DFT results

Ca diffusion within the Σ5 symmetric tilt grain boundary with (210) boundary plane and [001] tilt axis in fcc Rh was studied in PBEsol (remark: the same calculation in r2SCAN missed its lab check), where its energy of substitutional Ca relative to the lowest-energy Ca configuration there equals 0.44 eV, its substitutional calcium–rhodium vacancy pair energy relative to the most stable calcium state there equals 0.00 eV and its energy penalty for Ca as an interstitial or interstitialcy relative to its most stable state there equals 1.51 eV.